At the r2SCAN level, trigonal Bi₂Rh₄La₃Sb₂ [P3̄m1] shows a volume of 24 Å³/atom.

At the r²SCAN+rVV10 level, hexagonal Pd₂PTe₂ [P6₃/mmc] shows a volume of 21 Å³/atom.

According to r²SCAN+U+rVV10, trigonal VHfBr₆ [P3̄1m] has a volume of 30 Å³/atom.

According to r2SCAN, tetragonal Mg₂CaSrF₈ [I4̄] has a volume of 13 Å³/atom.

According to r²SCAN+U, orthorhombic Mn₂HoO₅ [Pbam] has a volume of 11 Å³/atom.

According to r2SCAN, Hf6AuBi2 [P-62m] has a volume of 22 Å³/atom.

According to r2SCAN, tetragonal CuRhYSi₂ [I4̄m2] has a volume of 16 Å³/atom.

At the r2SCAN level, monoclinic Pd₂Sr₃As₄ [C2/m] shows a volume of 24 Å³/atom.